Calculated properties

ZnRb₂CsCl₅ (I4/mcm) / r2SCAN+rVV10 / mean electron mass 0.47 m_e